Computed values

According to HSE06, TiSi (P4/mmm, no. 123) (in the TiAl lattice) has a lowest Γ-point phonon frequency excluding acoustic modes (imaginary reported as negative) of 145.7 cm-1.
According to PET-OMat-S (machine-learned potential), Rh2CuSn (P4/mmm) has a lowest Γ-point phonon frequency excluding acoustic modes (imaginary reported as negative) of 72.66 cm-1.